Computed values

Cs3Rb2CuSbP (R3m) by PET-OMat-S (machine-learned potential) => Voigt–Reuss–Hill shear modulus 8.76 GPa, isotropic Young's modulus in the Voigt–Reuss–Hill (VRH) scheme 21.84 GPa, elastic stiffness coefficient c11 27.48 GPa, elastic stiffness coefficient c12 9.84 GPa, elastic stiffness coefficient c13 4.80 GPa, elastic stiffness coefficient c33 35.86 GPa
TiSnPtTe6 (Cm) by LDA => near-Fermi-level density of states (DOS, window half-width ≈ 0.2 eV) 0.379 states/eV per atom
ScAlPAs (Cm) by r²SCAN => V/N 20.9 Å³ per atom
Ta2Ir12AlGa (I4/mmm) by PET-OMat-S (machine-learned potential) (remark: without LO-TO splitting) => highest phonon wavenumber at q = 0 (without LO–TO splitting) 264 cm-1
CoAgAl2 (Fm-3m), at 2.5 GPa by GGA-PBEsol => near-Fermi-level density of states (DOS, window half-width ≈ 0.2 eV) 0.558 states/eV per atom, mean Fermi velocity ⟨vF⟩ 5.371 10⁵ m/s
Cd5HgSe3Te3 (P3m1) by r²SCAN (remark: doubtful: it includes the strain energy of another functional's geometry) => heat of formation -0.55 eV atom⁻¹
Lu2BiO2 (I4/mmm) by SOGGA => heat of formation -2.65 eV atom⁻¹
LiAlO2 (R3m) by MACE-MPA-0 (machine-learned potential) => heat of formation -2.61 eV atom⁻¹; vs experiment: LiAlO2 (phase not stated): formation enthalpy = -1189.6 kJ/mol (298 K)
β-SnS (Cmcm), +2% biaxial strain in the (001) plane by HSE06 => calculated electronic band gap 0.73 eV; vs experiment: unstrained SnS (Pnma): band gap = 1.09 eV
NaS (Cmce), +2.25% [100]/[010] shear strain by PET-OMAD-S (machine-learned potential) (remark: doubtful: it relaxed to a cell whose proportions differ from the given one's by over 8%) => E_strained − E_unstrained 0.535 meV per atom, τ_shear 0.350 GPa
V3SnO8 (P2), +2.25% (100) biaxial strain by r²SCAN => near-Fermi-level density of states (DOS, window half-width ≈ 0.4 eV) 0.291 states/eV per atom, degree of spin polarisation around EF 99.75 %, largest on-site spin moment 1.222 μ_B, E_strained − E_unstrained 9.889 meV per atom, mean in-plane normal stress in the tension-positive convention 6.944 GPa
LuScSi (I4/mmm), (001) biaxial strain, ε∥ = -3%, ε⊥ = 0 by r²SCAN (remark: doubtful) => E_strained − E_unstrained 25.45 meV per atom
NbS2, 2D form, uniaxially strained in-plane by +1%, normal to a shortest lattice vector by WC => minimum optical phonon frequency ω_min at the Γ point (imaginary modes negative) 212.7 cm-1
Hf2CrIr (P4/mmm) by HSE06 => net magnetization 0.24 μ_B/atom
Y4Ta3NbO16 (C2) by LDA (remark: doubtful: it includes the strain energy of another functional's geometry) => heat of formation -3.71 eV atom⁻¹
KPrS2 (R-3m) by r²SCAN => near-Fermi-level density of states (DOS, window half-width ≈ 0.2 eV) 1.494 states/eV per atom, mean Fermi velocity ⟨vF⟩ 0.518 10⁵ m/s, degree of spin polarisation around EF 100 %, largest on-site spin moment 2.026 μ_B
YScGe (I4/mmm) by PET-OMat-S (machine-learned potential) => Voigt–Reuss–Hill shear modulus 43.91 GPa, isotropic Young's modulus in the Voigt–Reuss–Hill (VRH) scheme 108.0 GPa, elastic stiffness coefficient c11 108.5 GPa, elastic stiffness coefficient c12 41.13 GPa, elastic stiffness coefficient c13 39.29 GPa, elastic stiffness coefficient c33 148.7 GPa
BiCrCl6 (C2) by LDA (remark: doubtful) => directionally averaged hole effective mass (harmonic mean) 3.511 m_e
Zn2HfZrN4 (P2/m) by TASK (remark: doubtful) => directionally averaged hole effective mass (harmonic mean) 0.572 m_e
Ba3SrNb2O9 (P-3m1), +6.75% [0001]/[11-20] shear strain by GGA-PBEsol => directionally averaged hole effective mass (harmonic mean) 1.750 m_e, E_strained − E_unstrained 11.93 meV per atom, τ_shear 3.688 GPa
C22H18O2 (P-1), under 1 GPa by HSE06+D3(BJ) (remark: doubtful: the cell isn't fully relaxed) => calculated electronic band gap 3.16 eV
CoAl (P2_13) by PET-OMat-S (machine-learned potential) => V/N 12.1 Å³ per atom
C4H6N2S2Sn (Pmmn) by r2SCAN+rVV10+SOC (remark: doubtful) => directionally averaged hole effective mass (harmonic mean) 4.567 m_e
K4TlInCl6 (C2/m), +1% (010) biaxial strain by r²SCAN => E_strained − E_unstrained 0.622 meV per atom, mean in-plane normal stress in the tension-positive convention 0.309 GPa
HfMo2CrN4 (P3m1) by r²SCAN => net magnetization 0.33 μ_B/atom
Mn2CoS2O4 (Cm), uniaxial [010] strain of -1.6% by rVV10 => V/N 13.1 Å³ per atom
BaCuSi2 (Cmcm) by r²SCAN => heat of formation -0.28 eV atom⁻¹
GaS (R-3m), +2.4% axial strain along [11-20] at fixed cross-section by TASK (remark: doubtful) => effective mass of electrons 0.46 m_e
MnGe2 (I4/mcm) by r²SCAN (remark: doubtful) => heat of formation 0.07 eV atom⁻¹
NdOI (P4/nmm), in the unit cell of NdOAt by HSE06+D3(BJ) => largest on-site spin moment 2.835 μ_B
Li2BaSnO4 (I-42m) by GGA-PBEsol => effective mass of electrons 0.44 m_e
Tl2Te5 (C2/m) by r²SCAN => heat of formation -0.16 eV atom⁻¹